DFT results

Crystal & Space group & System & Theory & Remark & Result \\
\hline
Ti4CN3 & P4/mmm & neutral N vacancy (site 2 of 2), 32-atom cell & PBE & - & electronic density of states near the Fermi level (within about 0.4 eV) 0.386 states/eV per atom \\
C$_3$Ge$_2$Si$_3$Sn$_2$ & P3m1 & Al substitutional on Ge (4-fold site), 25% Al doping & PBE+D3 & - & electronic density of states near the Fermi level (within about 0.4 eV) 0.118 states/eV per atom \\
Ta8NbWC10 & P2/m & - & PBEsol & - & electronic density of states near the Fermi level (within about 0.4 eV) 0.341 states/eV per atom; ΔH$_{mix}$ relative to Ta$_4$NbC$_5$ (R$\bar{3}$m) and Ta$_4$WC$_5$ (R$\bar{3}$m) -2.404 meV per atom \\
scandium tantalum carbide (ScTaC$_2$) & R$\bar{3}$m & B substitutional on C, 1/14 substitution & PBEsol & - & electronic density of states near the Fermi level (within about 0.4 eV) 0.194 states/eV per atom \\
Ac & Fm-3m & - & SCAN & - & electronic density of states near the Fermi level (within about 0.4 eV) 1.586 states/eV per atom \\
B2 NiMn & Pm-3m & Pt substituting for Ni, 12.5% Pt & PBEsol & - & electronic density of states near the Fermi level (within about 0.4 eV) 0.793 states/eV per atom; spin polarization near the Fermi level -34.57 %; net magnetic moment of the simulation cell (spin only) 34.69 Bohr magnetons; largest atomic spin magnetic moment 3.482 Bohr magnetons \\
rock-salt aluminium arsenide & Fm$\bar{3}$m & Zn substitutional on Al, 6.25% Zn doping & PBEsol & doubtful: the k-mesh, or the interpolation on it, may be too coarse & electronic density of states near the Fermi level (within about 0.4 eV) 0.388 states/eV per atom \\
tantalum molybdenum sulfide (TaMoS$_4$) & P$\bar{6}$m2 & neutral Ta-on-Mo antisite, 24-atom supercell & PBEsol & doubtful & electronic density of states near the Fermi level (within about 0.4 eV) 0.447 states/eV per atom \\